Computed values

Within RPBE//r2SCAN+rVV10, the reaction As (adatom) + Si (top layer) → As (top layer) + Si (adatom) (incorporation of an adatom) on clean strained Si(001)-(2×1), ε_∥ = −1.5% (2.29 nm² cell) (remark: not checked against measurements) is found to have an incorporation energy (negative if favorable) of -0.36 eV.
The reaction Sn (adatom) + Si (top layer) → Sn (top layer) + Si (adatom) (incorporation of an adatom) on clean Si(001)-2×1, strained by −3.0% in its plane (2.22 nm² cell) was studied in RPBE//r2SCAN+rVV10 (remark: not checked against measurements), where its incorporation energy (negative if favorable) equals 0.31 eV.
Within r2SCAN+rVV10, the reaction Si (adatom) + In (top layer) → Si (top layer) + In (adatom) (incorporation of an adatom) on clean InN (10-10) (1.61 nm² cell) (remark: not checked against measurements) is found to have an incorporation energy (negative if favorable) of -2.87 eV.
The reaction Ge (adatom) + Si (top layer) → Ge (top layer) + Si (adatom) (incorporation of an adatom) on clean strained Si(001)-(2×1), ε_∥ = +1.5% (2.44 nm² cell) was studied in r2SCAN+rVV10 (remark: not checked against measurements), where its incorporation energy (negative if favorable) equals 0.02 eV.
The reaction Bi (adatom) + Sb (top layer) → Bi (top layer) + Sb (adatom) (incorporation of an adatom) on otherwise bare Si(001)-2×1 surface with a full top layer of Sb atoms (2.36 nm² cell) was studied in HSE06-D3(BJ)//r2SCAN+rVV10 (remark: not checked against measurements; includes a rearrangement of the surface), where its incorporation energy (negative if favorable) equals 0.20 eV.
The reaction Ge (adatom) + In (top layer) → Ge (top layer) + In (adatom) (incorporation of an adatom) on clean InN (11-20) (1.40 nm² cell) was studied in r2SCAN+rVV10 (remark: not checked against measurements), where its incorporation energy (negative if favorable) equals -1.57 eV.
Within RPBE//r2SCAN+rVV10, the reaction Ge (adatom) + Sb (top layer) → Ge (top layer) + Sb (adatom) (incorporation of an adatom) on otherwise bare Si(001)-2×1 surface with a full top layer of Sb atoms (2.36 nm² cell) (remark: not checked against measurements; includes a rearrangement of the surface) is found to have an incorporation energy (negative if favorable) of 0.09 eV.
Within r2SCAN+rVV10, the reaction Al (adatom) + Ge (top layer) → Al (top layer) + Ge (adatom) (incorporation of an adatom) on otherwise bare Si(001)-2×1 surface with a full top layer of Ge atoms (2.36 nm² cell) (remark: not checked against measurements; includes a rearrangement of the surface) is found to have an incorporation energy (negative if favorable) of 0.06 eV.
Within HSE06-D3(BJ)//r2SCAN+rVV10, the reaction S (adatom) + Si (top layer) → S (top layer) + Si (adatom) (incorporation of an adatom) on clean strained Si(001)-(2×1), ε_∥ = −1.5% (2.29 nm² cell) (remark: not checked against measurements) is found to have an incorporation energy (negative if favorable) of 0.62 eV.
The reaction As (adatom) + Ge (top layer) → As (top layer) + Ge (adatom) (incorporation of an adatom) on otherwise bare Si(001)-2×1 surface with a full top layer of Ge atoms (2.36 nm² cell) was studied in HSE06-D3(BJ)//r2SCAN+rVV10 (remark: not checked against measurements), where its incorporation energy (negative if favorable) equals -0.52 eV.
The reaction Ga (adatom) + Al (top layer) → Ga (top layer) + Al (adatom) (incorporation of an adatom) on clean AlN(11-20) (1.07 nm² cell) was studied in RPBE//r2SCAN+rVV10 (remark: not checked against measurements; includes a rearrangement of the surface), where its incorporation energy (negative if favorable) equals 1.74 eV.
Within ωB97M-V//r2SCAN+rVV10, the reaction Be (adatom) + Al (top layer) → Be (top layer) + Al (adatom) (incorporation of an adatom) on clean AlN(10-10) (1.23 nm² cell) (remark: not checked against measurements) is found to have an incorporation energy (negative if favorable) of -0.74 eV.